Computed values

reaction Ir(Cp)* → Ir* + (Cp)* on Si-terminated IrSi(011) (axes b < a < c); r2SCAN+rVV10//rev-vdW-DF2 (remark: this method puts whole depositions too far uphill); ΔE_rxn (species adsorbed separately) 1.62 eV
amorphous InGaZnO_x (In/Ga/Zn molar ratio 1/2/1), Zn atom (neighbours O at 1.96, 1.96, 1.99 and 2.07 Å; nearest metal Ga at 3.00 Å; 4.67 Å from the defect) at an O vacancy (charge +1; the missing O was bonded to 1 In and 2 Ga; nearest metals Ga at 1.8 Å, Ga at 2.3 Å, In at 3.3 Å, In at 3.3 Å and Ga at 3.5 Å); HSE06 on r2SCAN geometries (remark: a learned potential made the glass; this form is never the stable one in HSE06); s-like net spin within the atom's PAW radius 0.005 electrons; l = 1 projected spin population in the atom's PAW augmentation sphere 0.003 electrons; d contribution to the atomic spin moment inside the PAW sphere 0.001 electrons
COOH(a) → CO2(a) + H(a) on CoAl(110)-Al/Co; r2SCAN+rVV10//rev-vdW-DF2 (remark: the same calculation in rev-vdW-DF2 missed its lab check; the slab's lower magnetic state isn't used); activation energy from the adsorbed reactant 1.36 eV
InGaZnO4 with an amorphous structure, Zn atom (bonded to 5 O; to 6 O without the defect; 2.57 Å from the defect) at an O vacancy holding two H (charge +2; as one H on metal and a hydroxyl; the missing O was bonded to 1 In, 1 Ga and 1 Zn; nearest metals Ga at 1.8 Å, In at 2.4 Å, Zn at 2.5 Å, Zn at 3.0 Å and Ga at 3.6 Å); r2SCAN meta-GGA (remark: not checked against measurements; a learned potential made the glass; without the cell's charged background, about 0.2 eV higher per unit of positive charge; with the core hole its sign may differ); ΔEB(Zn 1s, initial state) with respect to the pristine-film Zn average 0.13 eV; ΔEB(Zn 1s, initial state) with respect to the same site in the defect-free cell 0.25 eV
wurtzite AlN containing 8.33 at.% lutetium relative to total cations, (0001) film at -3% biaxial strain, one quasi-random Al44Lu4N48 cell, single domain; r2SCAN+rVV10 (remark: not checked against measurements); elastic stiffness C11 415 GPa; elastic stiffness C12 180 GPa; elastic stiffness C13 125 GPa; elastic stiffness C33 409 GPa; elastic stiffness C44 96 GPa
SiO2 on polar GaN surfaces, Ga atom (bonded to 3 N at 1.87 to 1.89 Å; 0.0 Å from the defect's centre; 1.1 Å into the GaN from the interface at the Ga face (0001) of GaN) at a Ga dangling bond (backed by three N) (charge +1; 1.1 Å into the GaN from the interface at the Ga face (0001) of GaN) in a stack; r2SCAN ΔSCF on HSE06 geometries (remark: atoms' shifts narrowly missed their lab check; one small model of the interface); defect-induced shift in the Ga 2p binding energy of the same atom 1.75 eV
amorphous SiO2 with 4.1 OH per nm², reaction [C2H3O2]* + HfCpCl3 → Cl* + [C2H3O2]Hf(C5H5)Cl2 (HfCpCl3 = trichloro(cyclopentadienyl)hafnium) at a full inhibitor layer of acetic acid (bound by AcOH + OH* → C2H3O2* + H2O; 3.4 per nm²), less one molecule per cell,, 1.45 nm² cell, gas at 10 Pa; transition-state theory on rev-vdW-DF2//r2SCAN+rVV10 (remark: not checked against measurements; an unconfirmed saddle; one patch of a glass that a learned potential made; the slab has a lower form; with estimated vibrations); log10 of the net rate per site in s⁻¹ at 150 °C, ignoring competing reactions -5.0; log10 of the net rate per site in s⁻¹ at 250 °C, ignoring competing reactions -4.2; log10 of the net rate per site in s⁻¹ at 350 °C, ignoring competing reactions -3.7
SiF4 on mono-F-terminated Si(100)-(2×1), both dimer atoms carrying one F each, coverage 0.85 per nm², intact; r2SCAN+rVV10; E_def(surface) 0.01 eV; adsorbate strain energy (distortion/interaction analysis) 0.01 eV; interaction energy (E_int) of the distorted fragments, adsorbate and surface -0.44 eV; E_ads,nl (nonlocal dispersion part of the adsorption energy) -0.21 eV; ΔZPE_ads 0.02 eV; highest harmonic wavenumber of the adsorbate 1031 cm-1